Computed values

Q: What does TM give for intermetallic HfNi4Ga3 (P4/mmm, #123)?
A: The average volume per atom is 12.7 Å^3/atom.

Q: What does rMS-RPBEl give for intermetallic MnFe2CoPt2 (P4mm, #99)?
A: The net magnetization is 1.72 μB/atom.

Q: What does HSE06 give for As3Ca3Cu6PSb2 (P31m, #157) (remark: doubtful: it includes the strain energy of another functional's geometry)?
A: The mixing energy relative to CaCu2AsSb and CaCu2AsP in the P3m1 structure is 7.029 meV per atom.

Q: What does r2SCAN+rVV10 give for F8Ge2Zr (C2/m, #12) (remark: doubtful)?
A: The m_e* is 1.85 m₀.

Task: estimate the HSE06 result for the (110) surface of TaAuAg (P4/nmm) (8.1 Å film) (remark: doubtful: it includes the strain energy of another functional's geometry).
Answer: surface formation energy 1.67 J/m²

Task: estimate the r2SCAN+rVV10 result for a neutral W-on-Mn antisite in intermetallic VWMoMn (F-43m, #216) (vs. pure elements, 32 atoms/cell) (remark: doubtful: the cells may be in different spin or electronic states, so their differences needn't come from the stated change).
Answer: formation energy E_f -0.52 eV

Q: What does HSEsol give for the intermetallic Co2Pd2Ni (1 1 0) surface (I4mm, #107) (d_slab = 7.4 Å)?
A: The WF is 4.62 eV.

Q: What does SevenNet-0 (machine-learned potential) give for intermetallic La6PtZn5 (Cmmm, #65)?
A: The lowest ω_opt(Γ) (< 0 if imaginary) is 21.68 cm-1.